| Crystal | Symmetry | System | Theory | Remark | Result |
|---|---|---|---|---|---|
| a-InGaZnO (In:Ga:Zn = 1:3:2) with one O atom replaced by F | - | at an O site originally bonded to Ga at 1.85 Å, Ga at 1.87 Å, Ga at 1.89 Å | DD-PBE0 | a learned potential made the glass; not checked against measurements; one site in one model | Fermi level, counted upwards from the conduction band minimum, at which the ion takes two electrons and parts into a neutral O vacancy and a distant ion (charge +1) -0.30 eV |
| solution-phase Si-Si bond oxidation of SiHF2-SiH3 (Si cluster model, oxidizer: H2SO5, solvent: water) | - | 3 further explicit waters, etchant at 1 mol/L, its parts already together, multistep oxidation | LC-ωPBE-D3(BJ)/SMD//B3LYP-D4 | this method missed its lab check; in ωB97M-V/SMD it lies below a neighboring minimum, so is no barrier from that side | ΔG‡(TS1) vs. separated reactants (Si–O formation + H transfer, 25 °C) 43.2 kJ mol⁻¹ |
| P21/c monoclinic phase of Hf0.5Zr0.5O2 with La dopants on 6.25% of cation sites and Ta co-dopants on 6.25% | - | clamped to the polar phase's (001) plane at +2% biaxial strain, in its own lowest orientation, one quasi-random Hf14Zr14La2Ta2O64 cell | r²SCAN+rVV10 | - | effective coordination number (ECN) of La 6.6; mean bond length at La sites 2.355 Å; effective coordination number (ECN) of Hf 6.5; mean bond length at Hf sites 2.124 Å; effective coordination number (ECN) of Zr 6.6; mean bond length at Zr sites 2.141 Å |
| amorphous In-Ga-Zn oxide (In:Ga:Zn = 1:3:6) | - | O atom (bonded to 1 In and 2 Ga; 3.83 Å from the defect) at an O vacancy (charge 0; the missing O was bonded to 1 Ga and 3 Zn; nearest metals Zn at 1.5 Å, Ga at 2.2 Å, Zn at 2.4 Å, Zn at 2.6 Å and Ga at 3.1 Å) | HSE06 on r²SCAN geometries | such values missed their lab check; a learned potential made the glass; it may ionize in a larger cell | ¹⁷O NMR quadrupolar coupling parameter C_Q 5.02 MHz |
| diamond (carbon) | - | S–B complex (S_C–B_C), charge -1, atom: C with 3 C at 1.53 to 1.54 Å and 1 B at 1.55 Å, 1.5 Å from the defect | r²SCAN ΔSCF | such values missed their lab check; one k-point can split like atoms by about 0.3 eV | ΔBE(C 1s) vs. defect-free bulk -1.98 eV; initial-state contribution to the C 1s core-level shift relative to the perfect crystal -1.97 eV; final-state relaxation contribution to the C 1s BE shift from the perfect-lattice value -0.01 eV |
| cubic yttrium sesquioxide | Ia-3 | Fe substituting for Y, charge -1, spin 2, on the Y site with 6 O at a mean 2.28 Å, about Ci symmetry, nucleus: Fe with 6 O at 2.22 to 2.31 Å, part of the defect and with the most spin | r²SCAN on HSE06 geometries | transition-metal guests' couplings missed their lab check; the orbital term is left out, and may be large | isotropic ⁵⁷Fe hyperfine coupling constant A_iso -19.8 MHz; anisotropic ⁵⁷Fe hyperfine coupling constant b (A∥ = a + 2b) -4.86 MHz |
| amorphous In-Ga-Zn oxide (In:Ga:Zn = 1:2:1) | - | O atom (bonded to 1 In, 2 Ga and 1 Zn at 1.85 to 2.33 Å), defect-free, quenched sample 6 | r²SCAN | such values missed their lab check; a learned potential made the glass | ¹⁷O NMR quadrupolar coupling parameter C_Q 4.02 MHz; electric-field-gradient (EFG) asymmetry η 0.36 |
| H2PO4⁻-mediated Si–N bond breaking in the Si(OH)3-NHSi(OH)3 cluster model of silicon nitride in water | - | 3 further explicit waters, etchant at 1 mol/L, associative path | ωB97M-V/C-PCM//B3LYP-D4 | this method missed its lab check; the change with temperature is unreliable; ωB97M-V's Si-N barriers are far below those from measured etch rates | log10(k_Eyring/s⁻¹) per bond at 80 °C with 1 mol/L etchant 2.9; log10(k_Eyring/s⁻¹) per bond at 160 °C with 1 mol/L etchant 3.7 |
| amorphous ternary oxide containing indium and gallium in a mole ratio of 2 to 1 | - | O atom (bonded to 2 In and 2 Ga; to 1 In and 2 Ga without the defect; 2.73 Å from the defect) at interstitial H (charge -1; as a hydroxyl; nearest metals Ga at 2.5 Å, In at 2.5 Å, In at 2.9 Å, In at 2.9 Å and Ga at 2.9 Å) | r²SCAN | such values missed their lab check; a learned potential made the glass; metals trap two of the electrons, and in HSE06 such forms are almost never as stable as charge +1; includes a lasting rearrangement of the glass | ¹⁷O NMR quadrupolar coupling parameter C_Q -2.03 MHz; electric-field-gradient (EFG) asymmetry η 0.66 |
| a-Ta2O5 with OH coverage of 4.7 nm⁻² | - | C atom (in C4H12N2Ti; bonded to 3 H and N; one of 4 alike) of the adsorbed product of the step O-H* + O-Ti(NMe2)3* → (O)2Ti(NMe2)2* + HNMe2 (earlier: Ti(NMe2)4 binds at O-H and loses NMe2 as HNMe2), coverage 0.79 per nm² | r²SCAN+rVV10 | one small patch, and a learned potential made the glass; the surface is metastable, as it has a lower form; the product may have lower forms | shortest C-H bond distance 1.09 Å; longest C–H bond length 1.10 Å; bonded C–N distance 1.45 Å; height above the topmost non-hydrogen atom of the adsorbate-free surface 0.5 Å |
| fluorinated α-Al2O3(0001), with 10.2 F per nm² | - | reaction Al* + 3 F* + 3 NH3(g) → Al vacancy + Al(NH2)3(g) + 3 HF(g) at a top Al atom (originally bonded to 3 F and 3 O), in a rebuilt form of the surface, 1.37 nm² cell | HSE06-D3(BJ)//r²SCAN+rVV10 | r2SCAN+rVV10 missed its lab check on which materials etch; the surface has many rebuilt forms, and lower ones may exist | overall ΔE per removed atom 7.42 eV |
| monoclinic HfO2 | P21/c | Ti on Hf's site next to interstitial N, charge +2, spin 1/2, about C1 symmetry, nucleus: N with 2 O at 1.35 to 1.36 Å, 3 Hf at 2.43 to 2.93 Å and 1 Ti at 2.59 Å, part of the defect and with the most spin | HSE06 | - | net p-electron spin within the atom's projector augmented-wave sphere 0.503 electrons |
| Ga2O3 (amorphous) | - | Ga atom (bonded to 5 O; 3.74 Å from the defect) at interstitial H (charge -1; as a hydroxyl; nearest metals Ga at 2.4 Å, Ga at 2.6 Å, Ga at 3.0 Å, Ga at 3.4 Å and Ga at 3.4 Å) | r²SCAN | not checked against measurements; a learned potential made the glass; metals trap two of the electrons; includes a lasting rearrangement of the glass; without the cell's charged background, about 0.2 eV higher per unit of positive charge; with the core hole its sign may differ | Ga 1s XPS binding energy shift (initial-state approximation) referenced to the mean of all Ga sites in the defect-free film -0.36 eV; initial-state Ga 1s core-level binding energy shift relative to the same atom in the defect-free structure 0.04 eV |
| a free-standing (0001) film of 6 cation layers cut from hexagonal (P-3m1) La2O3 | - | indexed on a 3.9 × 3.9 × 6.1 Å cell, 2×2 cell, bare, doped with 1 Al for La per 53 Å² cell, dopants in the middle layers | r²SCAN+rVV10 | not checked against measurements | mean Al ECoN 4.0; mean distance from Al to its bonded neighbours 1.812 Å; avg. Al partial charge (Bader) 2.46 e; avg. bond-vector change (far from dopants) 0.12 Å |
| Ru(0001) (clean surface) | - | N atom (bonded to 2 C and Zr, and to Ru of the surface; one of 3 alike) of intact adsorbed Zr(NEtMe)4, coverage 0.63 per nm² | r²SCAN+rVV10 | - | shortest N-C bond distance 1.46 Å; longest N–C bond length 1.47 Å; bonded N–Zr distance 2.20 Å; bond length between adsorbate N and surface Ru 2.22 Å; height above the topmost non-hydrogen atom of the adsorbate-free surface 2.3 Å |
| Si(100)-2×1 fully covered by Br-Si-Si-Br dimers | - | one impact of a neutral 5 eV F atom, incident along the normal, on a line that passes 0.93 Å from Br 2.1 Å above the top and 0.70 Å from Si at the top, slab at 0 K, at the moment of the greatest force on the projectile | RPBE on r²SCAN geometries | not checked against measurements; one trajectory, not a mean | P.E. w.r.t. the resting slab and a non-interacting projectile 2.50 eV |